r²SCAN gives Ru-substituting Ni at the [001] symmetric tilt Σ5 (310) grain boundary in CsCl-type RuAl (substitutional at a Ru site 0.6 Å from the GB plane, one solute per 0.84 nm²) (remark: not checked against measurements) a segregation energy relative to a substitutional site in bulk RuAl (negative = favorable segregation) of 0.73 eV.